First-principles data

bare Pd(111) following chlorine adsorption, 1.3 × 10¹⁴ cm⁻² Cl added, 0.79 nm² surface cell
functional: r²SCAN+rVV10
remark: from a provisional projection; its electronic state is in doubt; r2SCAN+rVV10's magnetism here may be an artefact
initial-state average ICOHP of the back bonds to Pd left unbroken, for surface Pd that gains 1 added Cl neighbors: -0.91 eV
avg. ICOHP (Pd–Pd back bonds, intact), after modification, surface Pd bound to 1 added Cl: -0.83 eV